compound & space group & method & separation of the two highest valence bands in the VBM spin channel [eV] \\
\hline
TlPt(SO$_4$)$_2$ & C2/m & DFT (r2SCAN) & 0.05 \\
PuLiO$_4$ & No. 14 & DFT (r2SCAN) & 0.03 \\